Calculated properties

Si, ($\mathrm{F_{i}}$ + $\mathrm{As_{Si}}$) complex, most stable configuration of each charge state by r2SCAN (remark: the pair may not be bound) -> (2+/0) charge transition level above the VBM 0.02 eV, pressure coefficient of ε(+2/0) − E$_{V}$ -18 meV/GPa, pressure coefficient of E$_{C}$ − ε(+2/0) 1 meV/GPa
RuO$_{2}$* → RuO* + O* on Ru(0001) precovered with 5.9 I/nm², A = 1.02 nm² by rev-vdW-DF2 (remark: this method puts whole depositions too far uphill) -> Δ$_{r}$E for separately adsorbed species -0.54 eV
Mg/Zr co-substituted wurtzite GaN with cation-site fractions of 16.7% Mg and 16.7% Zr, single-domain (0001) epitaxial film, -2% biaxial strain, alloy modeled by one Ga$_{32}$Mg$_{8}$Zr$_{8}$N$_{48}$ SQS by r²SCAN+rVV10 -> clamped-ion piezoelectric constant e33 -0.90 C/m2, piezoelectric tensor component e33, internal-displacement contribution 2.16 C/m2, C33 at fixed internal atomic coordinates 409 GPa
vacancy-compensated Al-doped Pca2₁ ZrO$_{2}$, Al on 6.25% of cation sites and vacancies on 1.56% of O sites, film orientation (111), +2% biaxial strain, Zr$_{30}$Al$_{2}$O$_{63}$ simulation cell, one quasi-random structure by PBEsol (remark: not checked against measurements) -> orientationally averaged static dielectric constant, clamped cell 31.2, out-of-plane static dielectric constant at fixed strain 32.7, mean high-frequency relative permittivity 5.36, static dielectric tensor component ε$_{11}$ at fixed strain, with 1 along the long axis a 22.7, ε$_{22}$(0), electronic plus ionic, at fixed strain 32.0, static dielectric constant parallel to the polarization axis c at constant strain 38.9
amorphous form of InGaZnO$_{4}$, O atom (bonded to 4 Zn at 1.93 to 2.12 Å), non-defective cell, melt-quench realization 8 by LAK on r²SCAN geometries (remark: such values missed their lab check; a learned potential made the glass) -> ¹⁷O quadrupolar coupling constant C_Q 3.21 MHz
NH$_{2}$/NH-terminated amorphous Si$_{3}$N$_{4}$ (4.3 NH$_{2}$/nm², 4.3 NH/nm²), H2 adsorbed on a full inhibitor layer of 1,2,4-triazole (bound by triazole + NH2* → C2H2N3* + NH3; 3.4 per nm²), supercell area of 1.16 nm² by r²SCAN+rVV10 (remark: one patch of a glass that a learned potential made; the slab has a lower form) -> shortest distance from the molecule's H to the surface's Si 3.00 Å, q$_{Bader}$ of the adsorbed molecule 0.00 e
(101)-oriented α-cristobalite SiO$_{2}$ with a single-silanol surface concentration of 4.9 × 10¹⁴ cm⁻², C atom (in C4H11NSi; bonded to 2 H, N and C; one of 2 alike) of the adsorbed product of the step O-SiH2(NEt2)* + H → O-SiH(NEt2)* + H2 (earlier: SiH2(NEt2)2 binds at O-H and loses NEt2 as HNEt2), coverage = 0.61/nm2 by r²SCAN ΔSCF on r²SCAN+rVV10 geometries (remark: its lab check passed, but had no case like this; the product may have lower forms) -> C 1s BE (vs. E$_{vac}$ of the adsorbate-free surface, one-point calibration to experiment) 291.18 eV
an isolated pair of neutral Al and Cl atoms, lowest electronic state found, relative to the separate atoms by scalar-relativistic Hartree-Fock (remark: not checked against measurements) -> interaction energy at a separation of 0.125 Å 11153.7 eV, interaction energy at a separation of 0.15 Å 8173.0 eV, interaction energy at a separation of 0.2 Å 4748.5 eV, interaction energy at a separation of 0.25 Å 2986.2 eV, interaction energy at a separation of 0.3 Å 2012.9 eV, interaction energy at a separation of 0.35 Å 1444.7 eV